We ran PBE on La2MnAlO6 (P4/mmm, tetragonal) (at p = 8 GPa) and found that its a is 3.814 Å, its unit-cell parameter c is 7.571 Å, its ρ is 6.872 g/cm3 and its mean NN distance is 2.046 Å.